{"compound": "Sc6SiGe2Se3", "space_group": "C2/m", "method": "DFT (PBEsol)", "formation energy per atom [eV per atom]": -1.28}
{"compound": "ZnZr₃", "space_group": "I4/mmm", "method": "hybrid DFT (HSE06)", "formation energy per atom [eV per atom]": -0.08}
{"compound": "Fe₃Pt₆ScZr₂", "space_group": "C2/m", "method": "DFT (LDA)", "remark": "doubtful: it includes the strain energy of another functional's geometry", "ΔH_mix relative to ScFePt₂ (P4/mmm) and ZrFePt₂ (P4/mmm) [meV per atom]": -5.813}
{"compound": "Hf₆In₃Nb₂W", "space_group": "Cmmm", "method": "DFT (PBEsol)", "volume [A^3/atom]": 20.0}